DFT results

Within DFT (r2SCAN), an O atom (bonded to 2 In and 2 Zn; 2.98 Å from the defect) at an O vacancy (charge 0; the missing O was bonded to 2 In and 1 Zn; nearest metals In at 2.0 Å, Zn at 2.3 Å, In at 2.6 Å, Zn at 2.6 Å and In at 3.0 Å) in a-InGaZnO (In:Ga:Zn = 2:1:3) (remark: not checked against measurements; a learned potential made the glass; it may ionize in a larger cell; with the core hole its sign may differ) is found to have an O 1s BE shift (initial state only) vs. mean O BE of the defect-free film of 0.47 eV and a ΔE_B(O 1s, initial state) with respect to the same site in the defect-free cell of 0.12 eV. An O atom (bonded to 2 In and 2 Ga; to 1 In and 2 Ga without the defect; 3.45 Å from the defect) at interstitial H (charge +1; as a hydroxyl; nearest metals In at 2.6 Å, In at 2.8 Å, In at 2.8 Å, Ga at 3.3 Å and In at 3.6 Å) in a-In-Ga-O (cation ratio In:Ga = 2:1) was studied in DFT (r2SCAN) (remark: not checked against measurements; a learned potential made the glass; without the cell's charged background, about 0.2 eV higher per unit of positive charge; with the core hole its sign may differ), where its O 1s BE shift (initial state only) vs. mean O BE of the defect-free film equals 0.02 eV and its ΔE_B(O 1s, initial state) with respect to the same site in the defect-free cell equals -0.19 eV. An O atom (bonded to 3 In and 1 Ga; 2.91 Å from the defect) at an O vacancy (charge +2; the missing O was bonded to 3 In and 1 Ga; nearest metals In at 2.3 Å, In at 2.4 Å, Ga at 2.4 Å, In at 2.5 Å and Ga at 3.7 Å) in amorphous In-Ga-Zn oxide (In:Ga:Zn = 3:2:1) was studied in DFT (r2SCAN) (remark: not checked against measurements; a learned potential made the glass; without the cell's charged background, about 0.2 eV higher per unit of positive charge; with the core hole its sign may differ), where its O 1s BE shift (initial state only) vs. mean O BE of the defect-free film equals 0.51 eV and its ΔE_B(O 1s, initial state) with respect to the same site in the defect-free cell equals 0.45 eV. Within DFT (r2SCAN), an O atom (bonded to 1 Ga and 2 Zn; 2.84 Å from the defect) at interstitial H (charge -1; as H on metal; nearest metals Zn at 1.8 Å, In at 2.0 Å, Zn at 2.0 Å, Ga at 3.1 Å and Zn at 3.6 Å) in a-InGaZnO (In:Ga:Zn = 1:3:2) (remark: not checked against measurements; a learned potential made the glass; usually not the lowest form at this charge; includes a lasting rearrangement of the glass; without the cell's charged background, about 0.2 eV higher per unit of positive charge; with the core hole its sign may differ) is found to have an O 1s BE shift (initial state only) vs. mean O BE of the defect-free film of -0.26 eV and a ΔE_B(O 1s, initial state) with respect to the same site in the defect-free cell of 0.02 eV.